First-principles data

## NaBa2La5Zn16Al8 (Pmmm)
r2SCAN+rVV10 results
bulk elastic modulus: 58 GPa

## NbRh4Be3 (P4/mmm)
DFT (r2SCAN) results
total magnetic moment per atom: 0.0 μB per atom

## Ni(HNO3)(NO3)2 (Pc, #7), (010) slab
r2SCAN+U+rVV10 results
remark: perhaps lowered by a distortion
E_surf: 0.4 J m-2

## TiSn4O6 (P-421c)
DFT (PBEsol) results
total magnetic moment per atom: 0.0 μB per atom

## Nd2CoO4 (I4/mmm), (103) surface
DFT (r2SCAN) results
E_surf: 1.0 J m-2

## Sc4Ti20N13 (C2/m, #12)
DFT (r2SCAN) results
calculated density: 4.77 g/cm3
formation energy with respect to competing phases: 47 meV/atom
energy of cohesion: 6.14 eV/atom
electronic density of states at the Fermi level N(EF): 0.48 per eV per atom

## Ni7Ga2O10 (P-1, #2)
hybrid DFT (HSE06) results
total magnetic moment per atom: 0.1 μB per atom

## TaNi4IrBi2 (P4/mmm, #123)
DFT (r2SCAN) results
formation energy: -0.2 eV/atom

## Be7H12F2 (P32, #145)
DFT (r2SCAN) results
cell volume per atom: 8 Å³ per atom

## Ba3Te2O7 (C2/c)
PBE0 results
cell volume per atom: 18 Å³ per atom

## AgNi2AlO6 (C2/m)
DFT (r2SCAN) results
theoretical E_gap: 0.9 eV

## HfTi2 (P6/mmm, #191), (20-21) slab
DFT (r2SCAN) results
E_surf: 2.0 J m-2

## TaS2 (P-6c2, #188)
r2SCAN+rVV10 results
remark: the magnetic order is undecided
maximum local magnetic moment: 0.30 μB
saturation magnetisation μ_0M_s: 0.00 T
Fermi-level spin polarization magnitude: 0.00 %
energy gain of the FM state over the most stable alternative spin configuration: 0.0 meV per magnetic atom

## Y8Bi7Te9 (Pmm2, #25)
r2SCAN+rVV10 results
calculated density: 7.81 g/cm3
formation energy with respect to competing phases: 22 meV/atom
energy of cohesion: 4.36 eV/atom
electronic density of states at the Fermi level N(EF): 0.16 per eV per atom

## NaInTe (Cmcm, #63), (010) slab
DFT (r2SCAN) results
E_surf: 0.2 J m-2

## Ni2PtGa3 (P-3m1, #164), no spin
DFT (r2SCAN) results
calculated density: 11.13 g/cm3
energy of cohesion: 4.29 eV/atom
electronic density of states at the Fermi level N(EF): 0.389 per eV per atom

## PbLu2S4 (Pnma, #62), (100) slab
DFT (r2SCAN) results
r2SCAN energy change on adsorption of H2 without dissociation: -0.16 eV

## Re3Al2Si4 (C2/m, #12)
DFT (PBEsol) results
bulk elastic modulus: 227 GPa

## Tl2CeO3 (C2/m, #12)
DFT (r2SCAN) results
total magnetic moment per atom: 0.0 μB per atom

## Ca4NiAu3 (Cm, #8)
DFT (r2SCAN) results
formation energy: -0.6 eV/atom

## BaCa8La2Y2Hf16Cu6Te12Se (P4/mmm, #123)
DFT (r2SCAN) results
cell volume per atom: 26 Å³ per atom

## Li2V7Si4S16 (Pm, #6)
r2SCAN+rVV10 results
calculated density: 3.19 g/cm3
formation energy with respect to competing phases: 27 meV/atom
energy of cohesion: 4.79 eV/atom

## monoclinic LiBO2
DFT (r2SCAN) results
total magnetic moment per atom: 0.0 μB per atom

## HgBe4S5 (I-4, #82)
r2SCAN+rVV10 results
bulk elastic modulus: 90 GPa